We ran Boltzmann equation in r²SCAN+rVV10 on Cd3MgTe4 [P-43m, no. 215] and found that its share of the lattice thermal conductivity that is tunnelling between modes at 300 K by the Boltzmann equation in r2SCAN is 2.00 %, its ratio of the best direction's lattice thermal conductivity to the worst's at 300 K by the Boltzmann equation in r2SCAN is 1.00, its lattice thermal conductivity in its worst direction at 300 K by the Boltzmann equation in r2SCAN is 4.19 W/(m K), its mean width of the phonons, as a share of their frequency, at 300 K by the Boltzmann equation in r2SCAN is 1.80 % and its mean lattice thermal conductivity in r2SCAN with dispersion forces at 300 K is 4.19 W/(m K). We ran Boltzmann equation in r²SCAN on GaMnCuSe3 [Cm, no. 8] and found that its share of the lattice thermal conductivity that is tunnelling between modes at 300 K by the Boltzmann equation in r2SCAN is 2.00 % and its mean width of the phonons, as a share of their frequency, at 300 K by the Boltzmann equation in r2SCAN is 2.20 %. We ran Boltzmann equation in r²SCAN on Mo5Ag4O17 [P-1, no. 2] and found that its share of the lattice thermal conductivity that is tunnelling between modes at 300 K by the Boltzmann equation in r2SCAN is 72.72 % and its mean width of the phonons, as a share of their frequency, in r2SCAN at 300 K is 7.9 %. When YAuS2 [P63/mmc] is calculated with Boltzmann equation in r²SCAN, the share of the lattice thermal conductivity that is tunnelling between modes at 300 K by the Boltzmann equation in r2SCAN is 2.39 %, the ratio of the best direction's lattice thermal conductivity to the worst's at 300 K by the Boltzmann equation in r2SCAN is 1.23, the lattice thermal conductivity in its worst direction at 300 K by the Boltzmann equation in r2SCAN is 3.95 W/(m K), the mean width of the phonons, as a share of their frequency, at 300 K by the Boltzmann equation in r2SCAN is 2.43 % and the mean lattice thermal conductivity in r2SCAN at 300 K is 4.3 W/(m K). We ran Boltzmann equation in r²SCAN+rVV10 on Ga2CuAgTe2S2 [C2, no. 5] and found that its share of the lattice thermal conductivity that is tunnelling between modes at 300 K by the Boltzmann equation in r2SCAN is 8.90 %, its ratio of the lattice thermal conductivity in r2SCAN with dispersion forces at 300 K in the best direction to that in the worst is 1.64, its lattice thermal conductivity in r2SCAN with dispersion forces at 300 K in the worst direction is 0.96 W/(m K), its mean width of the phonons, as a share of their frequency, in r2SCAN with dispersion forces at 300 K is 3.8 % and its mean lattice thermal conductivity at 300 K by the Boltzmann equation in r2SCAN is 1.23 W/(m K). We ran Boltzmann equation in r²SCAN on Zn4TeSe2S [I-42m, no. 121] and found that its share of the lattice thermal conductivity that is tunnelling between modes at 300 K by the Boltzmann equation in r2SCAN is 0.98 %, its ratio of the best direction's lattice thermal conductivity to the worst's at 300 K by the Boltzmann equation in r2SCAN is 1.04, its lattice thermal conductivity in r2SCAN at 300 K in the worst direction is 12.5 W/(m K), its mean width of the phonons, as a share of their frequency, at 300 K by the Boltzmann equation in r2SCAN is 1.19 % and its mean lattice thermal conductivity at 300 K by the Boltzmann equation in r2SCAN is 12.60 W/(m K). When IrMnO4 [I4_1md, no. 109] is calculated with Boltzmann equation in r²SCAN, the share of the lattice thermal conductivity that is tunnelling between modes at 300 K by the Boltzmann equation in r2SCAN is 1.00 % and the mean width of the phonons, as a share of their frequency, in r2SCAN at 300 K is 0.5 %. When YScO4 [C2/m, no. 12] is calculated with Boltzmann equation in r²SCAN, the share of the lattice thermal conductivity that is tunnelling between modes at 300 K by the Boltzmann equation in r2SCAN is 2.79 %, the ratio of the best direction's lattice thermal conductivity to the worst's at 300 K by the Boltzmann equation in r2SCAN is 1.42, the lattice thermal conductivity in its worst direction at 300 K by the Boltzmann equation in r2SCAN is 10.29 W/(m K), the mean width of the phonons, as a share of their frequency, at 300 K by the Boltzmann equation in r2SCAN is 1.34 % and the mean lattice thermal conductivity in r2SCAN at 300 K is 12.84 W/(m K). We ran Boltzmann equation in r²SCAN on GaInCu2O4 [P-3m1, no. 164] and found that its share of the lattice thermal conductivity that is tunnelling between modes at 300 K by the Boltzmann equation in r2SCAN is 1.88 %, its ratio of the best direction's lattice thermal conductivity to the worst's at 300 K by the Boltzmann equation in r2SCAN is 2.19, its lattice thermal conductivity in its worst direction at 300 K by the Boltzmann equation in r2SCAN is 9.98 W/(m K), its mean width of the phonons, as a share of their frequency, at 300 K by the Boltzmann equation in r2SCAN is 2.08 % and its mean lattice thermal conductivity at 300 K by the Boltzmann equation in r2SCAN is 13.95 W/(m K). When LaNa3O3 [Pm-3m, no. 221] is calculated with Boltzmann equation in r²SCAN, the share of the lattice thermal conductivity that is tunnelling between modes at 300 K by the Boltzmann equation in r2SCAN is 6.30 %, the ratio of the best direction's lattice thermal conductivity to the worst's at 300 K by the Boltzmann equation in r2SCAN is 1.00, the lattice thermal conductivity in its worst direction at 300 K by the Boltzmann equation in r2SCAN is 5.63 W/(m K), the mean width of the phonons, as a share of their frequency, in r2SCAN at 300 K is 4.2 % and the mean lattice thermal conductivity at 300 K by the Boltzmann equation in r2SCAN is 5.63 W/(m K). When Ga2O3 (C2/m) is measured, the thermal conductivity is 0.2 W/(cm K) (β). When beta-gallium oxide is calculated with Boltzmann equation in r²SCAN, the share of the lattice thermal conductivity that is tunnelling between modes at 300 K by the Boltzmann equation in r2SCAN is 1.76 %, the ratio of the best direction's lattice thermal conductivity to the worst's at 300 K by the Boltzmann equation in r2SCAN is 1.65, the lattice thermal conductivity in its worst direction at 300 K by the Boltzmann equation in r2SCAN is 13.49 W/(m K), the mean width of the phonons, as a share of their frequency, at 300 K by the Boltzmann equation in r2SCAN is 1.33 % and the mean lattice thermal conductivity at 300 K by the Boltzmann equation in r2SCAN is 17.52 W/(m K). When VMg2O3 [P-3m1, no. 164] is calculated with Boltzmann equation in r²SCAN, the share of the lattice thermal conductivity that is tunnelling between modes at 300 K by the Boltzmann equation in r2SCAN is 0.88 % and the mean width of the phonons, as a share of their frequency, at 300 K by the Boltzmann equation in r2SCAN is 0.60 %. When AuPO4 (gold(III) phosphate) [C2/c, no. 15] is calculated with Boltzmann equation in r²SCAN, the share of the lattice thermal conductivity that is tunnelling between modes at 300 K by the Boltzmann equation in r2SCAN is 1.59 %, the ratio of the best direction's lattice thermal conductivity to the worst's at 300 K by the Boltzmann equation in r2SCAN is 3.18, the lattice thermal conductivity in its worst direction at 300 K by the Boltzmann equation in r2SCAN is 5.49 W/(m K), the mean width of the phonons, as a share of their frequency, at 300 K by the Boltzmann equation in r2SCAN is 1.32 % and the mean lattice thermal conductivity in r2SCAN at 300 K is 11.9 W/(m K). When MoMg3O6 [R3, no. 146] is calculated with Boltzmann equation in r²SCAN, the share of the lattice thermal conductivity that is tunnelling between modes at 300 K by the Boltzmann equation in r2SCAN is 7.01 %, the ratio of the lattice thermal conductivity in r2SCAN at 300 K in the best direction to that in the worst is 1.1, the lattice thermal conductivity in r2SCAN at 300 K in the worst direction is 6.13 W/(m K), the mean width of the phonons, as a share of their frequency, in r2SCAN at 300 K is 2.0 % and the mean lattice thermal conductivity at 300 K by the Boltzmann equation in r2SCAN is 6.53 W/(m K). We ran Boltzmann equation in r²SCAN on chalcopyrite SnBeAs2 and found that its share of the lattice thermal conductivity that is tunnelling between modes at 300 K by the Boltzmann equation in r2SCAN is 0.39 %, its ratio of the best direction's lattice thermal conductivity to the worst's at 300 K by the Boltzmann equation in r2SCAN is 1.11, its lattice thermal conductivity in its worst direction at 300 K by the Boltzmann equation in r2SCAN is 23.97 W/(m K), its mean width of the phonons, as a share of their frequency, at 300 K by the Boltzmann equation in r2SCAN is 0.28 % and its mean lattice thermal conductivity in r2SCAN at 300 K is 25.73 W/(m K). We ran Boltzmann equation in r²SCAN on Sn2BaS5 [Pccn, no. 56] and found that its share of the lattice thermal conductivity that is tunnelling between modes at 300 K by the Boltzmann equation in r2SCAN is 14.83 %, its ratio of the best direction's lattice thermal conductivity to the worst's at 300 K by the Boltzmann equation in r2SCAN is 3.46, its lattice thermal conductivity in its worst direction at 300 K by the Boltzmann equation in r2SCAN is 0.59 W/(m K), its mean width of the phonons, as a share of their frequency, in r2SCAN at 300 K is 2.7 % and its mean lattice thermal conductivity in r2SCAN at 300 K is 1.29 W/(m K). When chalcopyrite CuBSe2 [I-42d, no. 122] is calculated with Boltzmann equation in r²SCAN, the share of the lattice thermal conductivity that is tunnelling between modes at 300 K by the Boltzmann equation in r2SCAN is 2.64 %, the ratio of the best direction's lattice thermal conductivity to the worst's at 300 K by the Boltzmann equation in r2SCAN is 1.15, the lattice thermal conductivity in its worst direction at 300 K by the Boltzmann equation in r2SCAN is 6.92 W/(m K), the mean width of the phonons, as a share of their frequency, at 300 K by the Boltzmann equation in r2SCAN is 1.38 % and the mean lattice thermal conductivity in r2SCAN at 300 K is 7.26 W/(m K). We ran Boltzmann equation in r²SCAN on Ti2SrO5 [C2, no. 5] and found that its share of the lattice thermal conductivity that is tunnelling between modes at 300 K by the Boltzmann equation in r2SCAN is 45.99 %, its ratio of the best direction's lattice thermal conductivity to the worst's at 300 K by the Boltzmann equation in r2SCAN is 1.71, its lattice thermal conductivity in its worst direction at 300 K by the Boltzmann equation in r2SCAN is 1.49 W/(m K), its mean width of the phonons, as a share of their frequency, at 300 K by the Boltzmann equation in r2SCAN is 5.53 % and its mean lattice thermal conductivity in r2SCAN at 300 K is 1.93 W/(m K). When RuZnO4 [P2/c, no. 13] is calculated with Boltzmann equation in r²SCAN, the share of the lattice thermal conductivity that is tunnelling between modes at 300 K by the Boltzmann equation in r2SCAN is 7.02 % and the mean width of the phonons, as a share of their frequency, at 300 K by the Boltzmann equation in r2SCAN is 2.53 %. When Ga2Mg2Te5 [P-3m1, no. 164] is calculated with Boltzmann equation in r²SCAN+rVV10, the share of the lattice thermal conductivity that is tunnelling between modes at 300 K by the Boltzmann equation in r2SCAN is 3.49 %, the ratio of the best direction's lattice thermal conductivity to the worst's at 300 K by the Boltzmann equation in r2SCAN is 4.82, the lattice thermal conductivity in its worst direction at 300 K by the Boltzmann equation in r2SCAN is 0.80 W/(m K), the mean width of the phonons, as a share of their frequency, at 300 K by the Boltzmann equation in r2SCAN is 2.76 % and the mean lattice thermal conductivity in r2SCAN (with dispersion forces for layers and chains) at 300 K is 2.83 W/(m K). We ran Boltzmann equation in r²SCAN on CaB2C6 [Fmm2, no. 42] and found that its share of the lattice thermal conductivity that is tunnelling between modes at 300 K by the Boltzmann equation in r2SCAN is 0.92 %, its ratio of the best direction's lattice thermal conductivity to the worst's at 300 K by the Boltzmann equation in r2SCAN is 8.26, its lattice thermal conductivity in its worst direction at 300 K by the Boltzmann equation in r2SCAN is 10.13 W/(m K), its mean width of the phonons, as a share of their frequency, at 300 K by the Boltzmann equation in r2SCAN is 0.94 %, its mean lattice thermal conductivity at 300 K by the Boltzmann equation in r2SCAN is 55.68 W/(m K) and its mean lattice thermal conductivity in r2SCAN at 300 K in grains of 20 nm is 21.4 W/(m K). We ran Boltzmann equation in r²SCAN on stannite-type InZn2CuS4 and found that its share of the lattice thermal conductivity that is tunnelling between modes at 300 K by the Boltzmann equation in r2SCAN is 1.45 %, its ratio of the best direction's lattice thermal conductivity to the worst's at 300 K by the Boltzmann equation in r2SCAN is 1.01, its lattice thermal conductivity in its worst direction at 300 K by the Boltzmann equation in r2SCAN is 13.55 W/(m K), its mean width of the phonons, as a share of their frequency, at 300 K by the Boltzmann equation in r2SCAN is 1.55 %, its mean lattice thermal conductivity at 300 K by the Boltzmann equation in r2SCAN is 13.61 W/(m K) and its mean lattice thermal conductivity in r2SCAN at 300 K in grains of 20 nm is 2.34 W/(m K). In the lab, CuGaTe2 (I-42d) shows a thermal conductivity of 0.064 W/(cm K) (chalcopyrite). When chalcopyrite copper gallium telluride is calculated with Boltzmann equation in r²SCAN, the share of the lattice thermal conductivity that is tunnelling between modes at 300 K by the Boltzmann equation in r2SCAN is 1.23 %, the ratio of the best direction's lattice thermal conductivity to the worst's at 300 K by the Boltzmann equation in r2SCAN is 1.01, the lattice thermal conductivity in its worst direction at 300 K by the Boltzmann equation in r2SCAN is 11.82 W/(m K), the mean width of the phonons, as a share of their frequency, at 300 K by the Boltzmann equation in r2SCAN is 1.00 % and the mean lattice thermal conductivity in r2SCAN at 300 K is 11.85 W/(m K). When AgAsO2 [C2, no. 5] is calculated with Boltzmann equation in r²SCAN, the share of the lattice thermal conductivity that is tunnelling between modes at 300 K by the Boltzmann equation in r2SCAN is 16.83 %, the ratio of the best direction's lattice thermal conductivity to the worst's at 300 K by the Boltzmann equation in r2SCAN is 1.15, the lattice thermal conductivity in r2SCAN at 300 K in the worst direction is 1.18 W/(m K), the mean width of the phonons, as a share of their frequency, at 300 K by the Boltzmann equation in r2SCAN is 7.12 % and the mean lattice thermal conductivity at 300 K by the Boltzmann equation in r2SCAN is 1.29 W/(m K).